DFT results

| Crystal | Case | Theory | Remark | Result |
|---|---|---|---|---|
| otherwise H-terminated Si(001)-(2×1) with rebonded SB steps | reaction SiH3Cl(g) → SiH2Cl* + H* (dissociative adsorption) at the two atoms of the upper terrace's last dimer (bare Si and bare Si), 4.73 nm² cell | transition-state theory on rev-vdW-DF2//r2SCAN+rVV10 | r2SCAN+rVV10 missed its lab check on barriers | log10 of the rate of crossing the barrier in s⁻¹ (from the gas at 1 Torr, per free site, 400 °C) 1.2; log10 of the rate of crossing the barrier in s⁻¹ (from the gas at 1 Torr, per free site, 600 °C) 1.4; log10 of the rate of crossing the barrier in s⁻¹ (from the gas at 1 Torr, per free site, 800 °C) 1.5; log10 of the rate of crossing the barrier in s⁻¹ (from the gas at 1 Torr, per free site, 1000 °C) 1.7; log10 of the rate constant of crossing the barrier in s⁻¹ (from the adsorbed state, 400 °C) 8.8; log10 of the rate constant of crossing the barrier in s⁻¹ (from the adsorbed state, 600 °C) 9.3 |
| hydroxylated α-cristobalite SiO2(101) (single silanols, 4.9 OH/nm²) | reaction O-SiH3* + AcOH → O-SiH2(OAc)* + H2 (co-reactant's ligand exchange; following O-H* + SiH3(NiPr2) → O-SiH3* + HNiPr2; the grafted Si is bonded to one O of the surface), 1.63 nm² cell | transition-state theory on r2SCAN+rVV10 | this method missed its lab check on barriers | log10 of the rate of crossing the barrier in s⁻¹ (from the gas at 1 Torr, per free site, 100 °C) -2.5; log10 of the rate of crossing the barrier in s⁻¹ (from the gas at 1 Torr, per free site, 200 °C) -2.1; log10 of the rate of crossing the barrier in s⁻¹ (from the gas at 1 Torr, per free site, 300 °C) -1.8; log10 of the rate of crossing the barrier in s⁻¹ (from the gas at 1 Torr, per free site, 400 °C) -1.6; log10 of the rate constant of crossing the barrier in s⁻¹ (from the adsorbed state, 100 °C) -1.6; log10 of the rate constant of crossing the barrier in s⁻¹ (from the adsorbed state, 200 °C) 1.1 |